Simulation summary

LAK + Boltzmann transport with a constant mean free path run on Mg3Pt in P63cm, r2SCAN structure (remark: not checked against measurements) finished: transverse orbital magnetoresistance Δρ/ρ (averaged over three axes, with field times mean free path at 100 T nm) = 10 %, transverse orbital magnetoresistance Δρ/ρ (averaged over three axes, with field times mean free path at 1000 T nm) = 150 %, longitudinal orbital magnetoresistance Δρ/ρ (averaged over three axes, with field times mean free path at 100 T nm) = 4.2 %, longitudinal orbital magnetoresistance Δρ/ρ (averaged over three axes, with field times mean free path at 1000 T nm) = 45 %
PBEsol + Boltzmann transport with a constant mean free path run on CaCuSn in Imm2, No. 44, crystal structure from r2SCAN, cell edges a, c, b in order of increasing length (remark: not checked against measurements) finished: transverse orbital magnetoresistance Δρ/ρ (averaged over three axes, with field times mean free path at 100 T nm) = 2.8 %, transverse orbital magnetoresistance Δρ/ρ (averaged over three axes, with field times mean free path at 1000 T nm) = 88 %, longitudinal orbital magnetoresistance Δρ/ρ (averaged over three axes, with field times mean free path at 100 T nm) = 1.2 %, longitudinal orbital magnetoresistance Δρ/ρ (averaged over three axes, with field times mean free path at 1000 T nm) = 25 %